Simulation summary

We ran r2SCAN on a sheet of ordered W0.5Mo0.5Se1.5Te0.5 (remark: doubtful) and found that its ionization energy is 5.51 eV.
When a sheet of SnZrS4 is calculated with BLYP, the ionization energy is 6.37 eV.
We ran PBE on a sheet of SbAsSeTe2 (on the lattice of SbScSeTe2) and found that its ionization energy is 5.02 eV.
When a sheet of hafnium nitride iodide (HfNI) is calculated with HSEsol, the ionization energy is 5.60 eV.
We ran PBE on a sheet of ordered PbS0.5Se0.5 (-1% uniaxial strain in its plane, at right angles to a shortest lattice vector) (remark: doubtful) and found that its ionization energy is 4.39 eV.
When a sheet of GeP (-1% biaxial strain in its plane) is calculated with PBE0@PBE, the ionization energy is 6.32 eV.
When a sheet of Sn2TiS4Se2 is calculated with PW91 (remark: doubtful), the ionization energy is 6.11 eV.
When a sheet of tin monoxide (SnO) is calculated with HSE06, the ionization energy is 5.70 eV.
When a sheet of PtSnSe4 (-1% biaxial strain in its plane) is calculated with LDA, the ionization energy is 5.56 eV.
We ran HSE06@PBE on a sheet of ordered Ga2S0.5SeTe1.5 (remark: doubtful) and found that its ionization energy is 4.72 eV.
When a sheet of BiSbSe3 (+4.8% biaxial strain in its plane) is calculated with r2SCAN (remark: doubtful), the ionization energy is 6.11 eV.
We ran HSE06 on a sheet of PbSb2Te4 and found that its ionization energy is 5.33 eV.
We ran HSE06 on a sheet of molybdenum disulfide (MoS2) (+1.5% biaxial strain in its plane) and found that its ionization energy is 6.37 eV.
When a sheet of CdSeMoO6 (+1.5% biaxial strain in its plane) is calculated with LDA, the ionization energy is 8.70 eV.
When a sheet of WMoS4 (+1% uniaxial strain in its plane, at right angles to a shortest lattice vector) is calculated with HSE06, the ionization energy is 6.23 eV.
We ran PBEsol on a sheet of chromium germanium telluride (CrGeTe3) (-1.2% biaxial strain in its plane) and found that its ionization energy is 4.70 eV.